Calculated properties

* amorphous Ge₀.₁₇Se₀.₅₅S₀.₂₈: r2SCAN+rVV10 (remark: a learned potential made the glass) average Ge Born effective charge Z* 2.42 e, average S Born effective charge Z* -0.87 e, average Se Born effective charge Z* -0.30 e
* amorphous Si₀.₃₈Se₀.₆₂: r2SCAN+rVV10 (remark: a learned potential made the glass) average Se Born effective charge Z* -1.17 e, average Si Born effective charge Z* 1.91 e
* amorphous Si72Ca17Y11 oxynitride with 33% N: r2SCAN+rVV10 (remark: a learned potential made the glass) average Ca Born effective charge Z* 2.38 e, average N Born effective charge Z* -2.20 e, average O Born effective charge Z* -1.89 e, average Si Born effective charge Z* 3.10 e, average Y Born effective charge Z* 3.59 e
* amorphous Si95Ba5 oxynitride with 19% N: r2SCAN+rVV10 (remark: a learned potential made the glass) average Ba Born effective charge Z* 2.61 e, average N Born effective charge Z* -1.98 e, average O Born effective charge Z* -1.70 e, average Si Born effective charge Z* 3.14 e
* amorphous Si₀.₆₈Al₀.₂₁Y₀.₁₁O₁.₈₄: r2SCAN+rVV10 (remark: a learned potential made the glass) average Al Born effective charge Z* 2.68 e, average O Born effective charge Z* -1.71 e, average Si Born effective charge Z* 3.23 e, average Y Born effective charge Z* 3.48 e
* amorphous Sn₀.₅₇Al₀.₃₅Zn₀.₀₈O₁.₇₅: r2SCAN+rVV10 (remark: a learned potential made the glass) average Al Born effective charge Z* 2.96 e, average O Born effective charge Z* -2.02 e, average Sn Born effective charge Z* 4.04 e, average Zn Born effective charge Z* 2.21 e
* amorphous silicon zirconium boron oxynitride (Zr/(Si+Zr+B) = 0.24, B/(Si+Zr+B) = 0.07, N/(N+O) = 0.5): r2SCAN+rVV10 (remark: a learned potential made the glass) average B Born effective charge Z* 2.07 e, average N Born effective charge Z* -2.44 e, average O Born effective charge Z* -2.06 e, average Si Born effective charge Z* 3.35 e, average Zr Born effective charge Z* 4.52 e
* amorphous silicon magnesium oxynitride (Mg/(Si+Mg) = 0.23, N/(N+O) = 0.32): r2SCAN+rVV10 (remark: a learned potential made the glass) average Mg Born effective charge Z* 2.08 e, average N Born effective charge Z* -2.13 e, average O Born effective charge Z* -1.79 e, average Si Born effective charge Z* 3.15 e